## BN, two-dimensional crystal, ε_biax = +1.5% in plane
HSEsol results
calculated smallest direct gap: 5.937 eV